Calculated properties

The band of the antisymmetric Hf-O stretch of O bonded to three Hf (mixed with the Hf-O stretch of O bonded to two Hf; the 3rd highest in wavenumber of 3 such; one mode per cell) at the reacting site after the step O-H* + (O)2HfCl2* → (O)3HfCl* + HCl (earlier: HfCl4 binds at O-H and loses Cl as HCl, then the grafted group loses Cl as HCl to another O-H; one surface proton had also moved) on HfO2(001) (monoclinic, hydroxylated, 7.6 bridging OH/nm²) (1.1 nm² cell) was studied in r2SCAN+rVV10 (remark: not checked against measurements; the product may have lower forms), where its out-of-plane IR intensity per cell equals 0.0 km/mol. a 6-layer stack of BN in Ab Bc Ab Bc Ca Bc stacking (sites lettered from the bottom, anions in capitals) was studied in HSE06 on r2SCAN+rVV10 geometries (remark: not checked against measurements), where its calculated band gap equals 5.51 eV. An O atom (bonded to 3 Al at 1.82 to 1.96 Å; 4.5 Å from the defect's centre; 5.3 Å into the amorphous Al2O3 from the interface) at an O vacancy (charge 0; 5.1 Å into the amorphous Al2O3 from the interface) in a stack of amorphous Al2O3 on an amorphous InGaZn4O7 substrate was studied in r2SCAN ΔSCF on HSE06 geometries (remark: atoms' shifts narrowly missed their lab check; one small model of the interface), where its oxygen 1s binding energy minus its average over the interior of the amorphous Al2O3 lacking the defect equals -0.03 eV. Within r2SCAN meta-GGA, a pair made of F substituting for O and Ca substituting for Y in cubic yttrium sesquioxide (charge 0, on the Y site with 6 O at 2.28 Å, atom: Ca with 5 O at 2.29 to 2.36 Å and 1 F at 2.43 Å, part of the defect) is found to have a ground-state Bader charge of Ca of 1.57 e. Within LC-ωPBE-D3(BJ)/SMD//B3LYP-D4, the breaking of the silicon-silicon bond in SiF3-SiH2SiH3 (a molecular model of silicon) by the OH⁻ ion in water (3 further explicit waters, etchant at 1 mol/L, associative path) (remark: this method missed its lab check; the change with temperature is unreliable) is found to have a log10(k_Eyring/s⁻¹) per bond at 80 °C with 1 mol/L etchant of 0.8. Within optB86b-vdW on r2SCAN geometries, Rh migration by the vacancy mechanism in Hf [P63/mmc] (on Hf's site, paired with a vacancy of Hf) (remark: not checked against measurements) is found to have a migration barrier within the (001) plane of 0.73 eV, an Em (3D), upper bound of 0.73 eV, an E_saddle,max (solute hops) − E_min (solute–vacancy pair) of 0.74 eV and a solute–vacancy binding energy (positive = attractive) of 0.11 eV. conversion of one WCl6(g) with 3 Al(CH3)3(g) to W(s), releasing 3 Al(CH3)Cl2(g) and 3 C2H6(g) was studied in ωB97M(2) with measured sublimation enthalpies (remark: the same calculation in ωB97M-V missed its lab check), where its ΔrH(298 K) equals -7.94 eV. Within r2SCAN ΔSCF, B on Si's site next to interstitial Cu in α-quartz SiO2 [P3221] (charge 0, atom: O with 1 B at 1.52 Å, 1 Si at 1.62 Å and 1 Cu at 2.04 Å, 1.5 Å from the defect) (remark: such values missed their lab check) is found to have an O 1s XPS chemical shift relative to the defect-free host of -0.60 eV, an initial-state contribution to the O 1s core-level shift relative to the perfect crystal of -0.21 eV and a final-state relaxation contribution to the O 1s BE shift from the perfect-lattice value of -0.39 eV. The band of the Si-O stretch of O bonded to Mo and Si (mixed with the Mo-O stretch of O bonded to Mo and Si; one mode per cell) at the reacting site before the step O-H* + O-MoO2Cl* → (O)2MoO2* + HCl (earlier: MoO2Cl2 binds at O-H and loses Cl as HCl) on (2×1)-reconstructed Si(100) surface with each dimer capped by one OH and one H and all OH on the same side of the row (1.2 nm² cell) was studied in rev-vdW-DF2 (remark: not checked against measurements), where its out-of-plane IR intensity per cell equals 0.3 km/mol. A surface Ti atom (bonded to 5 O and H; 0.8 Å below the adsorbate-free surface's top heavy atom) beside intact adsorbed SiH3(NiPr2) on bare (101) surface of anatase TiO2 (coverage 0.86 per nm²) was studied in PBEsol ΔSCF on r2SCAN+rVV10 geometries (remark: its lab check passed, but had no case like this; less sure, as electrons probably drifted into a level that the hole pulls down; less sure for a transition metal in a compound), where its titanium 2p3/2 core-electron binding energy shift (ΔCEBE) from the same level in the substrate equals -0.15 eV. Within DFT-LDA, a bilayer of GaSe-type Ga2SeTe (Se-Ga-Ga-Te from the bottom) in AbbA CbbC stacking (sites lettered from the bottom, anions in capitals) (remark: not checked against measurements) is found to have a relative stacking energy (reference: AbbA BaaB) of -2.63 meV per unit cell, an interlayer distance between facing atomic planes of 3.131 Å, a potential step (top vacuum minus bottom vacuum) of 556.4 mV, a frequency of the shearing vibration between rigid layers of 15.0 1/cm and a wavenumber of the rigid-layer breathing mode of 22.3 1/cm. Substitutional N on the Si site at the Si-core 30° Shockley partial in carborundum (SiC) [F-43m, #216] (Burgers vector 1/6⟨112⟩, line along ⟨110⟩, glide plane (111), core structure: glide set, with its core atoms paired along the line, one defect per 12.3 Å of line) was studied in r2SCAN meta-GGA (remark: this method missed its lab check in Si), where its segregation energy to the dislocation for charge state +1, sign chosen so that positive means attraction equals 2.92 eV and its segregation energy to the dislocation for charge state 0, sign chosen so that positive means attraction equals 3.31 eV. Within DD-PBE0 on HSE06 geometries, a pair made of an interstitial H atom and Al substituting for Si in hafnium(IV) silicate (HfSiO4) [I41/amd, #141] (charge -1, spin 1/2, about C1 symmetry, nucleus: O with 1 Si at 1.64 Å and 2 Hf at 2.10 to 2.32 Å, 1.92 Å from the atom with the most spin) (remark: this charge is never the stable one) is found to have a Fermi contact hyperfine coupling a_iso of ¹⁷O of -57.9 MHz, an electron–nuclear dipolar coupling constant T for ¹⁷O (A∥ = A_iso + 2T) of -20.7 MHz, an electric quadrupole interaction constant eQV_zz/h of O-17 of -2.76 MHz and a spin density integrated over the atom's Voronoi cell of 0.115 electrons. Within r2SCAN+rVV10, a 6-atom Re cluster on β-Si3N4(10-10) with 4.5 NH2 and 4.5 NH per nm² (unreacted with the surface) (remark: this method missed its lab check; may include a change of the surface itself) is found to have an energy of the heaped or upright form relative to the flat-lying form of -4.81 eV. Within r2SCAN+rVV10, a C atom (bonded to O and Mo, and to 2 Si and Ti of the surface; one of 2 alike) of intact adsorbed Mo(CO)6 on bare C54-phase TiSi2(001) (coverage 0.64 per nm²) (remark: the thin slab distorts; the surface is metastable, as it has a lower form; at best metastable, as a reacted form is lower) is found to have a r(C-O) of 1.48 Å, a r(C-Mo) of 2.24 Å, a shortest C(adsorbate)–Si(surface) bond length of 1.90 Å, a largest C(adsorbate)–Si(surface) bond distance of 2.10 Å, a C–Ti bond length to the surface of 2.13 Å and a perpendicular height above the outermost heavy atom of the adsorbate-free substrate of 1.0 Å. the gas-phase reaction Ga(OAc)3 → Ga(OAc)2 + OAc was studied in a collision-limit estimate on PBE0-D3(BJ) (remark: not checked against measurements), where its upper bound on log10(k∞/s⁻¹) at 200 °C equals -26.0, its upper bound on log10(k∞/s⁻¹) at 300 °C equals -17.9 and its upper bound on log10(k∞/s⁻¹) at 400 °C equals -12.1. Ni substituting for Ge in rutile germanium(IV) oxide (charge -2, spin 1, about D2h symmetry, nucleus: Ni with 6 O at 1.99 to 2.01 Å, part of the defect and with the most spin) was studied in PBEsol on HSE06 geometries, where its spin density integrated over the atom's Voronoi cell equals 1.549 electrons. Within binary-encounter-Bethe (BEB) theory on Hartree-Fock orbitals with an ωB97M-V threshold, gaseous IrCp(NCMe) (name: (acetonitrile)(cyclopentadienyl)iridium) (remark: not checked against measurements) is found to have a total ionization cross section at an incident electron energy of 50 eV of 21.1 Å², a total ionization cross section at an incident electron energy of 70 eV of 22.4 Å², a total ionization cross section at an incident electron energy of 100 eV of 21.9 Å², a total ionization cross section at an incident electron energy of 200 eV of 17.6 Å², a total ionization cross section at an incident electron energy of 500 eV of 10.4 Å² and a total ionization cross section at an incident electron energy of 1000 eV of 6.36 Å². Within r2SCAN with HSE06 band edges + a polaron self-interaction correction, Zr substituting for Al in InAl3As4 [P-43m, #215] (an ordered alloy, in the growth that favours it most, with chemical potentials relative to the elements of -1.89 eV for Zr and -0.47 eV for Al) (remark: not checked against measurements) is found to have a defect formation energy ΔHD,q (q = 0, EF = EV) of 2.33 eV. Within r2SCAN meta-GGA, an In atom (bonded to 6 O; 3.30 Å from the defect) at an O vacancy with one H 5.5 Å away (charge +1; as H on metal; the missing O was bonded to 1 In and 2 Ga; the metals nearest to the vacant site are Ga at 1.8 Å, Ga at 2.1 Å, In at 2.3 Å, Ga at 2.8 Å and Ga at 3.3 Å) in amorphous In-Ga-Zn oxide (In:Ga:Zn = 2:3:1) (remark: such values missed their lab check, which had only other elements; a learned potential made the glass) is found to have a ¹¹⁵In quadrupolar coupling constant C_Q of -246 MHz and a ηQ of 0.32. Within GGA-PBEsol, perovskite-phase BaTiO3 with Sr occupying 1 of the Ba sites and Zr occupying 1 of the Ti sites in 8 formula units (one quasi-random cell, stress-free, space group R3m) (remark: not checked against measurements) is found to have a minimum Γ-point optical phonon wavenumber (40-atom cell, without LO/TO splitting) of 91 1/cm and a highest optic-mode wavenumber at the Brillouin-zone centre (cell of 40 atoms, LO–TO splitting omitted) of 796 1/cm. the gas-phase dissociative ionization e⁻ + CoCp(NMe3) → Co(NMe3)⁺ + Cp + 2 e⁻ was studied in PBE0-D3(BJ)//ωB97X-D3(BJ) (remark: not checked against measurements), where its thermodynamic energy threshold E_thr at 0 K equals 9.13 eV. Within HSE06 ΔSCF on r2SCAN+rVV10 geometries, a surface In atom (bonded to 4 O, and to 2 F of the adsorbate; 1.2 Å below the adsorbate-free surface's top heavy atom) beside reacted F2 (split into 2 × F (on In)) on uncovered (111) face of In2O3 in its bixbyite form (coverage 0.56 per nm²) (remark: its lab check passed, but had no case like this; other products may be lower) is found to have an indium 3d5/2 core-electron binding energy shift (ΔCEBE) from the same level in the substrate of 0.73 eV. Ir on IrSi(011) (b < a < c), Si-terminated and precovered with 10.2 P adatoms/nm² (1.57 nm² cell) was studied in rev-vdW-DF2 (remark: this method missed its lab check on clean surfaces; the surface itself rearranges; the layer rearranges into a higher form than its reference, and a lower one may exist; an adsorbed state may be short-lived), where its E_form relative to bulk Ir equals 0.40 eV and its weakening of adsorption relative to the clean surface (positive if weaker) equals -0.80 eV.